Simulation summary

α-quartz SiO2 (P3221), N on O's site next to interstitial H, net spin 1 μB at charge -1 and 0 μB at charge -2, in a metastable form at charge -2 by HISS (remark: one charge is never the lowest (negative U); the pair isn't bound at some charges; such values missed their lab check) → vertical photoionization energy (electron release from charge -2) 4.50 eV, vertical emission energy if radiative (hole capture at charge -2) 4.47 eV
CoSi with an amorphous structure, melt-quenched, begun with parallel moments by GGA-PBEsol (remark: a learned potential made the glass) → rough share of the projected density of states at the Fermi level (on Co) 94 %, rough share of the projected density of states at the Fermi level (on Si) 6 %